First-principles data

| Crystal | System | Functional | Remark | Result |
|---|---|---|---|---|
| initially adsorbate-free Mo(100) slab with Cl added at an areal density of 1.3 nm⁻² | recoil ejection of Cl from the surface, kick along the outward normal to the Cl atom, which has 2 Cl-Mo bonds to the surface and is outermost, 0.79 nm² cell at 0 K | PBEsol on r²SCAN geometries | the same calculation in r2SCAN missed its lab check on differences between elements' cohesive energies | unrelaxed removal energy of neutral Cl (all atoms fixed) 4.84 eV |
| 2×1-reconstructed Si0.5Ge0.5(100) with one H on each dimer atom, modified by adding O at 3.3 per nm² | recoil ejection of SiO from the surface, kick along the outward normal to the group SiO as a whole with ligands that it shared with its neighbours, which has 3 Si-Ge and 1 O-Si bonds to the surface and whose Si lies 3.54 Å below the highest atom, 1.22 nm² cell at 0 K | PBEsol on r²SCAN geometries | not checked against measurements | single-point removal energy of neutral SiO with no geometry optimization 7.52 eV |
| Si(100)-(2×1), with one H on each dimer atom, then modified (H replaced by Br: 5.1 per nm²) | recoil ejection of SiBr from the surface, kick along the outward normal to the group SiBr as a whole, which has 3 Si-Si bonds to the surface and whose Si lies 2.08 Å below the highest atom, 1.18 nm² cell at 0 K | RPBE on r²SCAN geometries | the same calculation in r2SCAN missed its lab check on differences between elements' cohesive energies | single-point removal energy of neutral SiBr with no geometry optimization 5.35 eV |
| reconstructed bare monoclinic HfO2(001) with O then replaced by 2 Cl at 0.9 per nm² | recoil ejection of Cl from the surface, kick along the outward normal to the Cl atom, which has 1 Cl-Hf bond to the surface and is outermost, 1.06 nm² cell at 0 K | HSE06 on r²SCAN geometries | not checked against measurements | unrelaxed removal energy of neutral Cl (all atoms fixed) 5.53 eV |